zavaritskite (BiOF) (space group P4/nmm) by r2SCAN+rVV10 -> ΔHf -2.0 eV per atom
Rb₂HgO₂ (space group I4/mmm) by HSE -> ΔHf -1.0 eV per atom
Li3AuN6 (space group P3m1) by r²SCAN -> ΔHf -0.2 eV per atom
InBr (space group I41/amd) by HSE06+D3 -> ΔHf -0.7 eV per atom [measured: InBr (Cmcm): formation enthalpy = -175.3 kJ/mol (298 K)]
Th₂AsO₃ (space group I4/mmm) by r²SCAN -> ΔHf -3.4 eV per atom
CaZrH6 (space group Pm-3) by r²SCAN -> ΔHf -0.4 eV per atom
Mg₂ZnReN₄ (space group Pmn2₁) by r²SCAN -> ΔHf -0.6 eV per atom
PbSe₂ (space group I4/mcm) by r2SCAN+rVV10 -> ΔHf -0.4 eV per atom
AlRh(BO₃)₂ (space group R-3) by r²SCAN -> ΔHf -2.4 eV per atom
Ca3UO6 (space group P21/c) by r²SCAN -> ΔHf -3.4 eV per atom [measured: Ca3UO6 (phase not stated): formation enthalpy = -3305.4 kJ/mol (298.15 K, solution calorimetry)]
Li₂SiF₆ (space group R3) by r²SCAN -> ΔHf -3.4 eV per atom [measured: Li2SiF6 (P321): formation enthalpy = -704.4 kcal/mol (298 K)]
ScAl2Ge2 (space group P-3m1) by r²SCAN -> ΔHf -0.4 eV per atom